{"compound": "Ca-doped monoclinic Hf₀.₅Zr₀.₅O₂ (P21/c) with Ca on 3.12% of cation sites and charge-compensating vacancies on 1.56% of O sites", "system": "zero external stress, random alloy modelled by one Zr₁₆Hf₁₅CaO₆₃ SQS", "method": "DFT-PBEsol", "remark": "not checked against measurements", "shortest edge of the pseudocubic cell [Å]": 5.127, "middle edge of the pseudocubic cell [Å]": 5.194, "longest edge of the pseudocubic cell [Å]": 5.299}